NbAl3 (space group I4/mmm), Sn migration by the vacancy mechanism, on Al's site, paired with a vacancy of Al
functional: optB86b-vdW on r2SCAN geometries
remark: the same calculation in r2SCAN missed its lab check
Q at fixed vacancy concentration: 0.52 eV

the reaction Rh(CH3)(PF3)2* → Rh(PF3)2* + CH3* on Rh(100)
functional: rev-vdW-DF2
remark: this method puts whole depositions too far uphill; a bond is so stretched that an adsorbate may be little more than its pieces; a ligand is bound by another atom than usual
reaction energy E_rxn, non-interacting separate adsorbates: -0.08 eV